Simulation summary

FeNi3S4 (space group P-43m), ε_biax = +1% in the (001) plane by DFT-PBEsol → elastic strain energy 1.014 meV atom⁻¹, ⟨σ∥⟩ (tension positive) 1.185 GPa
InGaO3 (space group P6_1), under uniaxial strain of -1% in the [0001] direction by PET-MAD-S 1.6 (machine-learned potential) → elastic strain energy 0.401 meV atom⁻¹, uniaxial stress (+ tensile, − compressive) -0.802 GPa
CaInAlSe4 (space group I-4), ε_biax = +1% in the (100) plane by DFT-PBEsol → elastic strain energy 0.718 meV atom⁻¹, ⟨σ∥⟩ (tension positive) 0.450 GPa
In3Ga3NP4As (space group P1), +1.5% biaxial strain parallel to (010), zero out-of-plane strain by PET-OMAD-S+D3(BJ) (machine-learned potential) → elastic strain energy 5.260 meV atom⁻¹, ⟨σ∥⟩ (tension positive) 2.642 GPa
Hg3Zn3Se4Te2 (space group P3m1), ε_biax = +1% in the (0001) plane by DFT-r2SCAN → elastic strain energy 1.453 meV atom⁻¹, ⟨σ∥⟩ (tension positive) 0.859 GPa
Ti2Co3NiSiGe3 (space group P1), under uniaxial strain of +2% in the [100] direction, other dimensions fixed by MACE-MPA-0 (machine-learned potential) → elastic strain energy 4.873 meV atom⁻¹, uniaxial stress (+ tensile, − compressive) 5.365 GPa
Fe7Ni (space group Pmmm), +2% biaxial strain in the (100) plane by PET-OMat-S (machine-learned potential) → elastic strain energy 4.791 meV atom⁻¹, ⟨σ∥⟩ (tension positive) 3.373 GPa
LaNi2Ge (space group Cmcm), ε_biax = -0.8% in the (001) plane by CHGNet 0.3.0 (machine-learned potential) → elastic strain energy 0.511 meV atom⁻¹, ⟨σ∥⟩ (tension positive) -0.582 GPa
delafossite CuInO2, under uniaxial strain of -1.5% in the [1-100] direction by DFT (LDA) → elastic strain energy 1.238 meV atom⁻¹, uniaxial stress (+ tensile, − compressive) -1.968 GPa
Zn3Al2S5Se (space group R3), ε_biax = +3% in the (0001) plane by PET-OMat-S (machine-learned potential) → elastic strain energy 11.67 meV atom⁻¹, ⟨σ∥⟩ (tension positive) 2.652 GPa
Cd2Pb3Sn3S8 (space group Pmm2), under uniaxial strain of +0.5% in the [100] direction by SevenNet-l3i5 (machine-learned potential) → elastic strain energy 0.093 meV atom⁻¹, uniaxial stress (+ tensile, − compressive) 0.239 GPa
CaPd4O8 (space group R-3m), +3% biaxial strain parallel to (0001), zero out-of-plane strain by DFT-PBEsol → elastic strain energy 20.62 meV atom⁻¹, ⟨σ∥⟩ (tension positive) 7.769 GPa
Mg3NbAu4 (space group P4/mmm), -1% biaxial strain in the (001) plane by DFT-r2SCAN → elastic strain energy 1.144 meV atom⁻¹, ⟨σ∥⟩ (tension positive) -1.072 GPa
TaNi3 (space group Pmmn), -1.5% biaxial strain in the (001) plane, other dimensions held by EAM (force field) → elastic strain energy 8.420 meV atom⁻¹, ⟨σ∥⟩ (tension positive) -7.750 GPa
α-quartz SiO2, [11-20]–[0001] shear strain: +1.2% by MACE-MPA-0 (machine-learned potential) → elastic strain energy 0.316 meV atom⁻¹, shear component of the stress tensor 0.627 GPa
IrPdGe (space group P4/nmm), +2% biaxial strain in the (100) plane by PET-OMAD-S (machine-learned potential) → elastic strain energy 8.272 meV atom⁻¹, ⟨σ∥⟩ (tension positive) 4.067 GPa
A15 Ti3Ir (space group Pm-3n), under uniaxial strain of +0.75% in the [110] direction by DFT-PBEsol → elastic strain energy -0.542 meV atom⁻¹, uniaxial stress (+ tensile, − compressive) -0.266 GPa
Sc2GeO5 (space group C2/c), under uniaxial strain of -1% in the [010] direction by SG4 → elastic strain energy 0.779 meV atom⁻¹, uniaxial stress (+ tensile, − compressive) -1.773 GPa
Cs2FeBrF6 (space group I4/mmm), under uniaxial strain of -1.2% in the [110] direction by MACE-MPA-0 (machine-learned potential) → elastic strain energy 0.303 meV atom⁻¹, uniaxial stress (+ tensile, − compressive) -0.388 GPa
Ba2AuN (space group Cmcm), -2% biaxial strain in the (001) plane by DFT-PBEsol → elastic strain energy 5.156 meV atom⁻¹, ⟨σ∥⟩ (tension positive) -1.640 GPa
AuIn2 (space group Pnma), -3% biaxial strain in the (001) plane by DFT-PBEsol (remark: doubtful) → elastic strain energy 11.94 meV atom⁻¹
α-Si3N4 (space group P31c), +1.8% shear strain between [0001] and [11-20] by GFN1-xTB (tight binding) → elastic strain energy 0.951 meV atom⁻¹, shear component of the stress tensor 1.479 GPa
C (space group R-3m), under uniaxial strain of +1% in the [0001] direction, other dimensions fixed by GFN1-xTB (tight binding) → elastic strain energy 0.076 meV atom⁻¹, uniaxial stress (+ tensile, − compressive) 0.254 GPa
Hg5ZnS2Te4 (space group P3m1), under uniaxial strain of +2% in the [1-100] direction, other dimensions fixed by DFT-r2SCAN → elastic strain energy 2.426 meV atom⁻¹, uniaxial stress (+ tensile, − compressive) 1.298 GPa
ordered CdAlSi0.5Ge0.5O4F (space group C2), under uniaxial strain of -1.6% in the [010] direction by DFT-PBEsol → elastic strain energy 2.042 meV atom⁻¹, uniaxial stress (+ tensile, − compressive) -3.732 GPa
Sc4BSb2 (space group I4/mmm), ε_biax = -2% in the (100) plane by SevenNet-0 (machine-learned potential) → elastic strain energy 9.178 meV atom⁻¹, ⟨σ∥⟩ (tension positive) -3.503 GPa
BaCu2P2 (space group P4/nmm), ε_biax = +1.5% in the (001) plane by MACE-MPA-0 (machine-learned potential) → elastic strain energy 3.128 meV atom⁻¹, ⟨σ∥⟩ (tension positive) 1.782 GPa
Cd3In (space group Pm-3m), +2.4% biaxial strain in the (001) plane by DFT-r2SCAN (remark: doubtful) → elastic strain energy 5.177 meV atom⁻¹
brookite (TiO2), [001]–[010] shear strain: +2.25% by Buckingham (force field) → elastic strain energy 2.638 meV atom⁻¹, shear component of the stress tensor 3.554 GPa
ordered Sn0.5Ge0.5Se0.5Te0.5 (space group Pm), ε_biax = +3% in the (001) plane by DFT (LDA) → elastic strain energy 10.51 meV atom⁻¹, ⟨σ∥⟩ (tension positive) 2.027 GPa
SnO2 (space group Fd-3m), -1.2% uniaxial strain along [110] by BLYP → elastic strain energy 0.889 meV atom⁻¹, uniaxial stress (+ tensile, − compressive) -1.487 GPa
cubic Mn3Ga (space group Fm-3m), ε_biax = +2% in the (111) plane by DFT-PBEsol → elastic strain energy 9.636 meV atom⁻¹, ⟨σ∥⟩ (tension positive) 6.791 GPa